DFT results

With r2SCAN meta-GGA, we obtain for PtZnSn2 [P-3m1] an electronic density of states near the Fermi level (within about 0.2 eV) of 0.359 states/eV per atom and a ⟨vF⟩ of 9.732 10⁵ m/s. Calculations on TaMnB4 [Pmmm, #47] with LDA (VWN) yield a magnetization M of 0.0 μ_B/atom. With GGA-PBEsol, we obtain for In2GaP3 [P3m1, #156] (+1.5% uniaxial strain along [0001]) an a of 4.039 Å, a unit-cell edge length c of 10.11 Å, a calculated density of 4.561 g/cc, an average distance from each atom to its closest neighbor of 2.455 Å, a shortest center-to-vertex distance in the P coordination polyhedron of 2.369 Å and a longest P bond length in the first coordination shell of 2.567 Å. Calculations on W2Mo2SSe7 [Pm] (+4.5% biaxial strain in the (001) plane) with PET-OMat-S+D3(BJ) (machine-learned potential) yield a volume of 21 A^3/atom. With PET-OMat-S (machine-learned potential), we obtain for Fe4Ni [Fmmm, #69] (-0.5% biaxial strain in the (001) plane) a volume of 11 A^3/atom. With GGA-PBEsol, we obtain for Mn2Co3Ni3 [Pmm2, #25] a magnetization M of 0.9 μ_B/atom. With PW91, we obtain for CSn2SiO8 [P3m1, #156] an electron band mass of 0.42 m0. With GGA-PBEsol, we obtain for wurtzite CdS [P63mc] (remark: doubtful) an average ε∞ of 6.259 and a n∞ (orientational average) of 2.502. Experimentally, it has an electronic permittivity of 5.32 (wurtzite, 298 K) and a refractive index of 2.32.